At the PBEsol at r²SCAN's lattice level, a complex of C substituting for B and C substituting for B (C_B–C_B) in c-BN (charge state 0, C_2v symmetry) shows a d_avg(C–N) for the second of two defect C atoms (3 N neighbors) of 1.472 Å and an interatomic distance d_C–N averaged over 3 N atoms adjacent to one member of the defect's C pair of 1.472 Å.